## InP, defect pair of an O-for-P substitution and antisite P on the In sublattice, +1 charge state, C_3v configuration
RPBE at r2SCAN's lattice results
remark: further local modes may be missing
mean distance from O to 3 In neighbours (for the defect's O, 64-site cell, one k-point): 2.188 Å
mean distance from P to 3 P neighbours (for the defect's P, 64-site cell, one k-point): 2.274 Å